Simulation summary

formula & space group & system & functional & defect formation enthalpy ΔHf [eV] \\
\hline
HgBeSe2 & No. 115 & neutral mercury monovacancy (VHg), Hg-rich & r²SCAN+rVV10 & 1.45 \\
Ir3Ga5 & No. 118 & neutral iridium monovacancy (VIr), Ir-rich & DFT-r2SCAN & 1.96 \\
Na4NpO5 & I4/m & neutral O vacancy, O-rich & r²SCAN+U & 4.36 \\
AgZn2GaSe4 & No. 121 & neutral selenium monovacancy (VSe), Se-rich & DFT-HSE06 & 2.94 \\
AgAlSnSe4 & No. 82 & neutral selenium monovacancy (VSe), Se-rich & DFT-r2SCAN & 2.02 \\
GaGeSe & No. 166 & neutral selenium monovacancy (VSe), Se-rich & r²SCAN+D4 & 3.48 \\
CuScSe2 & No. 156 & neutral selenium monovacancy (VSe), Se-rich & DFT-r2SCAN & 2.81 \\
Sc2Fe3Ru & No. 194 & neutral iron monovacancy (VFe), Fe-rich & r²SCAN+rVV10 & 2.38 \\
LiSb2(PO4)3 & No. 14 & neutral antimony monovacancy (VSb), Sb-rich & r²SCAN+rVV10 & 3.87 \\
Cu2ZnSiTe2S2 & No. 5 & neutral sulfur monovacancy (VS), S-rich & DFT-r2SCAN & 2.85 \\
InSbSi2Te6 & No. 146 & neutral antimony monovacancy (VSb), Sb-rich & r²SCAN+rVV10 & 2.33 \\
LaSiTe3 & P21/c & neutral Si vacancy, Si-rich & r²SCAN+rVV10 & 1.93 \\